Simulation summary

BaTeBr6 [C2/m] by DFT-PBEsol -> mean distance between the Br site and its first-shell neighbors 2.712 Å
AlGa<sub>3</sub>S<sub>4</sub>Br<sub>4</sub> [No. 8] by HSE06+D3 -> mean distance between the Br site and its first-shell neighbors 2.263 Å